Computed values

Within HSE06 on r2SCAN+rVV10 geometries, α-PbO2-structured TiO2 with 2 In_Ti and 1 Mo_Ti substitutions in 16 formula units (lowest-energy configuration found, zero stress) (remark: the same calculation in r2SCAN+rVV10 missed its lab check; the rutile cell can't hold a distortion that may lower it; these methods wrongly put other TiO2 phases below rutile; the α-PbO2-type cell's phonons weren't tested) is found to have an energy relative to the rutile phase of -32.4 meV per formula unit.